Within r²SCAN, PbSb$_2$S$_4$ (space group R$\bar{3}$m, no. 166) is found to have a hole mass in the heaviest direction of 0.69 mₑ, a holes' distance to the next band at their edge of 1.10 eV, an electrons' least distance to the next band, among the states near their edge of 0.71 eV, a holes' least distance to the next band, among the states near their edge of 0.67 eV and a greatest mass of either carrier in any direction in r2SCAN of 5.08 mₑ.
Within r²SCAN, InTi$_4$N$_3$ (space group P$\bar{6}$m2, no. 187) is found to have a formation energy of -1.56 eV/atom.
Within r²SCAN, SrMgSi (space group Pnma) is found to have a density of 3.07 g/cm³, an energy above competing phases of 13 meV/atom and a cohesive energy of 3.19 eV/atom.
Within HSE, LiF (space group Fm-3m) is found to have a calculated band gap of 11.79 eV. In the lab, LiF (Fm-3m) shows a band gap of 13.6 eV (direct).
Within r2SCAN, from the optical spectrum, Ti$_2$NbRe (space group Fm$\bar{3}$m, no. 225) is found to have a plasma energy of the free electrons of 5.34 eV.
Within r2SCAN+rVV10, Sc$_7$Ru$_6$Cl$_2$ (space group I4/mmm, no. 139) (wavelength: 633, thickness: 10) is found to have a least plasma energy over polarisations of 0.28 eV, a reflectance at 633 nm of 37 %, a plasmonic quality −ε1/ε2 at 633 nm of 0.00, a lightness L* of 67, a redness a* of -1 and a yellowness b* of -2.
Li$_2$ThCl$_6$ (space group P312, no. 149) was studied in LDA, where its depth of absorption at 30.4 nm by TDDFT equals 103.8 nm, its depth of absorption at 58.4 nm by TDDFT equals 11.1 nm, its reflectance at 30.4 nm by TDDFT equals 0.42 %, its reflectance at 58.4 nm by TDDFT equals 6.5 % and its depth of absorption at 30.4 nm over that at 58.4 nm equals 9.4.
SrIrSb (space group I4$_1$md, no. 109) was studied in r²SCAN, where its net magnetic moment equals 0.00 μB/atom.
Within LDA, Sc$_2$In$_3$ (space group P4/m, no. 83) is found to have a density of 6.84 g/cm³ and a states at Fermi level of 0.75 per eV per atom.
Cs2LiGaF6 (space group Fm-3m) was studied in r²SCAN, where its density equals 4.87 g/cm³, its energy above competing phases equals 53 meV/atom and its cohesive energy equals 4.13 eV/atom.
Within HSE, KSbO3 (space group R-3) is found to have a calculated band gap of 4.64 eV.
Within r2SCAN+rVV10, rubidium silanide (space group R3m, no. 160) is found to have a formation energy of -0.17 eV/atom.